When NZr2 (No. 166) is calculated with r2SCAN meta-GGA, the states at the Fermi level is 0.34 per eV per atom.